orthorhombic MnNiF4 (Cmmm) by RPBE (remark: doubtful: it includes the strain energy of another functional's geometry) => formation energy -1.97 eV per atom
orthorhombic Lu5Cr2In4 (Pbam) by DFT (PBE) => formation energy -0.16 eV per atom
tetragonal ordered Ba0.5Ca0.5CdO2 (P4/mmm) by DFT (PBE) => formation energy -1.81 eV per atom
monoclinic ZrSi2CGe2 (Cm) by PET-OMAD-S (machine-learned potential) => formation energy 0.11 eV per atom
monoclinic Li2Ba2Cd3Sn3 (Cm) by DFT (PBEsol) => formation energy -0.40 eV per atom
cubic ordered CdSn0.5Si0.5O3 (Fm-3m) by DFT (r2SCAN) (remark: doubtful: it includes the strain energy of another functional's geometry) => formation energy -1.69 eV per atom
trigonal HfNb3Si2C6 (P3m1) by PET-OMAD-S (machine-learned potential) => formation energy 0.02 eV per atom
hexagonal MoNb2CN2 (P-6m2) by SCAN (remark: doubtful: it includes the strain energy of another functional's geometry) => formation energy -0.75 eV per atom
NaLaW2O8 (I-4) by DFT (PBE) => formation energy -2.53 eV per atom
tetragonal Ni5Zn4Ga (P4/m) by DFT (r2SCAN) => formation energy -0.28 eV per atom
monoclinic Ti3PtSi4 (Pm) by DFT (r2SCAN) (remark: doubtful: it includes the strain energy of another functional's geometry) => formation energy -0.60 eV per atom
trigonal Sn4PtSe10 (P-3m1) by rev-vdW-DF2 => formation energy -0.35 eV per atom
orthorhombic ZrTaGe2 (Immm) by PET-MAD-S 1.6 (machine-learned potential) => formation energy -0.33 eV per atom
monoclinic ordered Zr0.25Ti0.75O2 (Cm) by PW91 (remark: doubtful: it includes the strain energy of another functional's geometry) => formation energy -3.25 eV per atom
trigonal ordered GaTe0.5Se0.25S0.25 (P3m1) by PBE+D3 (remark: doubtful: it includes the strain energy of another functional's geometry) => formation energy -0.46 eV per atom
cubic NbC by DFT (PBEsol) => formation energy -0.64 eV per atom [lab value: formation enthalpy = -139.8 kJ/mol (NaCl type)]